First-principles data

With r²SCAN, we obtain for Ni8GaSi2 (No. 12) a silicon 3p occupation number per atom of 3.1 and a mean energy of the filled silicon 3p states measured from the Fermi level of -5.02 eV.
Calculations on C16H20O (P21) with r2SCAN+rVV10 yield a carbon 2p occupation number per atom of 2.9, an occupied C 2p band center relative to the valence band maximum of -4.32 eV, a hydrogen 1s occupation number per atom of 0.7, an occupied H 1s band center relative to the valence band maximum of -5.01 eV, an oxygen 2p occupation number per atom of 4.8 and an occupied O 2p band center relative to the valence band maximum of -4.12 eV.
With r²SCAN, we obtain for ScZrFeRh (No. 99) a rhodium 4d occupation number per atom of 8.4 and a mean energy of the filled rhodium 4d states measured from the Fermi level of -2.98 eV.
Calculations on Ca2Pt2Si (No. 15) with r²SCAN yield a platinum 5d occupation number per atom of 9.2, a mean energy of the filled platinum 5d states measured from the Fermi level of -3.83 eV, a silicon 3p occupation number per atom of 3.3 and a mean energy of the filled silicon 3p states measured from the Fermi level of -3.60 eV.
With r2SCAN+rVV10, we obtain for CsLu5Se8 (No. 12) a cesium 5p occupation number per atom of 6.0, an occupied Cs 5p band center relative to the valence band maximum of -8.09 eV, a lutetium 5d occupation number per atom of 1.9, a lutetium 4f occupation number per atom of 14, an occupied Lu 4f band center relative to the valence band maximum of -4.22 eV and a selenium 4p occupation number per atom of 4.7.
Calculations on Cu3Fe2(SeO3)6 (P21/c) with r2SCAN+U yield a copper 3d occupation number per atom of 9.2, an occupied Cu 3d band center relative to the valence band maximum of -3.37 eV, an iron 3d occupation number per atom of 5.6, an occupied Fe 3d band center relative to the valence band maximum of -5.71 eV, a selenium 4p occupation number per atom of 2.1 and an occupied Se 4p band center relative to the valence band maximum of -4.90 eV.
Calculations on Cd3PI2Br (No. 6) with r2SCAN+rVV10 yield a bromine 4p occupation number per atom of 5.7 and an occupied Br 4p band center relative to the valence band maximum of -2.95 eV.
With r²SCAN, we obtain for TiTa2Te4 (C2/m) a titanium 3d occupation number per atom of 2.9, a mean energy of the filled titanium 3d states measured from the Fermi level of -1.58 eV, a tantalum 5d occupation number per atom of 4.1, a mean energy of the filled tantalum 5d states measured from the Fermi level of -2.46 eV, a tellurium 5s occupation number per atom of 1.7 and a mean energy of the filled tellurium 5s states measured from the Fermi level of -11.97 eV.